DFT results

crystal & system & functional & remark & result \\
\hline
H-terminated diamond(100)-(2×1) with one H per dimer atom & etch step (*C)2(*CH)CH + H(g) → (*C)2CH2 + *CH• (H• breaking the C-C dimer bond), 1.01 nm² supercell & r2SCAN+rVV10 & - & change in zero-point energy from the adsorbed state to the transition state 0.03 eV; ZPE(TS) − ZPE(separated reactants) 0.03 eV; ΔZPE_ads (before reaction) 0.01 eV; difference in zero-point vibrational energy between the product and the separated reactants 0.26 eV \\
B substituting for Si at the Σ9 (221)[1-10] symmetric tilt grain boundary in diamond-cubic Si & charge 0, GB area of 1.33 nm² per solute atom & r2SCAN meta-GGA & not checked against measurements; its zero is rough, as the thin grains aren't like the bulk; a carrier is delocalized, so it depends on the cell's size & segregation energy at the most stable site, relative to a substitutional site in bulk Si (negative = favorable segregation) -0.19 eV \\
periclase (MgO) & Pt incorporated on the Mg sublattice, charge 0, spin 1, about Oh symmetry, nucleus: Mg with 6 O at 2.10 to 2.12 Å, 2.99 Å from the atom with the most spin, mean of 12 alike & PBEsol on HSE06 geometries & - & ²⁵Mg NQCC 1.59 MHz; site spin magnetisation (Voronoi-cell integration) -0.002 electrons \\
elementary step NH3(ad) → NH2(ad) + H(ad) on acac-modified Ru(10-15) (ligand density 1.8 nm⁻²) & 1.69 nm² cell, acac: acetylacetonate & rev-vdW-DF2 & - & N-H bond length in the transition state (breaking bond) 1.37 Å; magnitude of the imaginary vibrational wavenumber at the saddle point, slab kept rigid 1202 cm-1; Q_ads^TS (Bader, net) -0.09 e; ΔZPE‡ (forward) -0.18 eV \\